First-principles data

GaIn$_{3}$Cu$_{4}$O$_{8}$ [P$\bar{3}$m1] by PET-MAD-S 1.6 (machine-learned potential) => compression modulus 144 GPa
Ag$_{3}$CaGe [P4mm] by PET-OMat-S (machine-learned potential) => compression modulus 58 GPa
Cu$_{2}$MgGeTe$_{2}$Se$_{2}$ [Fmm2] by PET-OMAD-S (machine-learned potential) => compression modulus 54 GPa
RhIrMo$_{2}$ [I4/mmm] by MACE-MPA-0 (machine-learned potential) => compression modulus 311 GPa
BeCdGeS2O2 [C2] by MACE-MPA-0+D3(BJ) (machine-learned potential) => compression modulus 76 GPa
Zn$_{3}$CdSe$_{2}$STe [Cm] by PET-OMAD-S (machine-learned potential) => compression modulus 58 GPa
CrCo2Ni2 [C2/m] by MEAM (force field) => compression modulus 199 GPa
ZnAgSc$_{4}$ [P4/mmm] by DFT (PBEsol) => compression modulus 71 GPa